{"formula": "trigonal TaWMo₂S₈", "sg": "No. 156", "case": "Sb_S (site 4 of 8), doped with 4.17% antimony", "xc": "LAK", "remark": "doubtful: the average over energy may be far from the value at the Fermi level itself, and can even change the other way", "near-Fermi-level density of states (DOS, window half-width ≈ 0.4 eV) [states/eV per atom]": 0.182}
{"formula": "akimotoite (magnesium metasilicate)", "case": "(0001) surface plane, 4.6 Å thick film", "xc": "SevenNet-0 (machine-learned potential)", "surface energy γ [J/m²]": 1.01}
{"formula": "β-TeO2", "sg": "Pbca", "case": "sheet, 2 layers", "xc": "PBEsol+D3(BJ)", "hole effective mass mh* harmonically averaged over directions [m₀]": 0.559}
{"formula": "SrF2", "sg": "Pnma", "case": "(010) surface, 7.5 Å film", "xc": "DFT-PBEsol", "average nearest-neighbor distance [Å]": 2.385, "distance between the top and bottom atomic planes of the slab [Å]": 6.289, "separation of the closest pair of atoms [Å]": 2.351}
{"formula": "fct CoPt", "case": "(110) surface plane, 5.6 Å thick film", "xc": "PET-OMat-S (machine-learned potential)", "surface energy γ [J/m²]": 2.21}
{"formula": "Sb2SSeTe", "case": "neutral Te vacancy (6-fold site) in a sheet, 20-atom cell", "xc": "DFT-PBE", "remark": "doubtful", "electron affinity χ [eV]": 4.51}
{"formula": "cubic MoW₃O₁₂", "sg": "No. 229", "xc": "RPBE", "remark": "doubtful", "effective mass of electrons [m₀]": 0.22}
{"formula": "triclinic BiSb₃S₃Te₃", "sg": "No. 1", "case": "neutral Liᵢ, 30-atom cell, μi = μi(pure element)", "xc": "DFT (LDA)", "remark": "doubtful: it includes the strain energy of another functional's geometry", "formation energy [eV]": -1.00}
{"formula": "orthorhombic Mn₂SeSO₈", "sg": "No. 38", "xc": "DFT-PBE", "formation energy per atom [eV/atom]": -1.18}
{"formula": "Pd", "sg": "Fm-3m", "case": "(111) surface, 13.4 Å film", "xc": "DFT-PBEsol", "average nearest-neighbor distance [Å]": 2.739, "distance between the top and bottom atomic planes of the slab [Å]": 11.20, "separation of the closest pair of atoms [Å]": 2.737}
{"formula": "trigonal ScAl₅N₆", "sg": "No. 157", "xc": "DFT-PBE", "Debye characteristic temperature from elastic data [K]": 812.7}
{"formula": "chalcopyrite copper gallium diselenide", "case": "(110) surface plane, 3.9 Å thick film", "xc": "DFT (LDA)", "average nearest-neighbor distance [Å]": 2.320, "distance between the top and bottom atomic planes of the slab [Å]": 2.762, "separation of the closest pair of atoms [Å]": 2.295}
{"formula": "Zn2SSe", "sg": "P3m1", "case": "I substituting for Se, under +1% of biaxial strain in the (0001) plane, 25% I", "xc": "DFT-PBE", "lattice parameter a [Å]": 3.985, "unit cell dimension c [Å]": 6.683, "average distance from the dopant site to its 4 nearest neighbors [Å]": 2.827, "volume change per atom [%]": 3.712}
{"formula": "trigonal ZnPb₂SnO₅", "sg": "No. 156", "case": "N_O (site 2 of 5), 1 out of 20", "xc": "rev-vdW-DF2", "energy of substitution [eV]": 3.42}
{"formula": "rhombohedral Pb₃CdTe₄", "sg": "No. 166", "case": "(112̄0) surface plane, 11.2 Å thick film", "xc": "DFT-PBEsol", "VBM depth below vacuum [eV]": 4.72}
{"formula": "3R-niobium diselenide", "case": "2D sheet, 2-layer-thick film", "xc": "PBE+D3(BJ)", "near-Fermi-level density of states (DOS, window half-width ≈ 0.2 eV) [states/eV per atom]": 0.872}
{"formula": "InGaAsSb", "sg": "P3m1", "xc": "DFT (LDA)", "near-Fermi-level density of states (DOS, window half-width ≈ 0.4 eV) [states/eV per atom]": 0.141}
{"formula": "Au₃Ag₂", "case": "(001) surface slab, ~7 Å slab cut parallel to {110} of the cubic parent structure, with Cu occupying the outermost Ag sites", "xc": "DFT-PBE", "work function φ [eV]": 4.43}
{"formula": "BiSbTe₃", "case": "2D sheet", "xc": "DFT-PBE", "VBM depth below vacuum [eV]": 5.20}
{"formula": "monoclinic In₃GaSbN₃", "sg": "No. 6", "xc": "DFT-PBEsol", "N–neighbour distance averaged over the 4 closest atoms [Å]": 2.105, "Sb–neighbour distance averaged over the 4 closest atoms [Å]": 2.885}
{"formula": "alpha-magnesium hydride", "sg": "No. 136", "case": "(100) surface plane, 15.6 Å thick film", "xc": "DFT-PBEsol", "VBM depth below vacuum [eV]": 6.00}
{"formula": "triclinic SnGeSb₄Te₈", "sg": "No. 2", "case": "neutral Ge_Sb (site 2 of 2), 28-atom cell, μi = μi(pure element)", "xc": "DFT-PBEsol", "formation energy [eV]": 0.02}
{"formula": "HfTa2Ge6", "sg": "C222", "xc": "DFT-r2SCAN", "near-Fermi-level density of states (DOS, window half-width ≈ 0.2 eV) [states/eV per atom]": 0.236}
{"formula": "tetragonal lanthanum copper oxysulfide", "sg": "No. 129", "case": "neutral V_La, in-plane strain: +1% biaxial, plane: (001), cell size: 32 atoms, μi = μi(pure element)", "xc": "PET-OMat-S (machine-learned potential)", "formation energy [eV]": 8.87}